First-principles data

## HfTi5Mo2Ga4 [C2/m]
r²SCAN results
avg. distance from Ti to its 14 NNs: 2.944 angstrom
avg. distance from Hf to its 14 NNs: 2.934 angstrom

## ordered Zr0.5Ti1.5Pd [Amm2]
r²SCAN results
avg. distance from Ti to its 14 NNs: 2.997 angstrom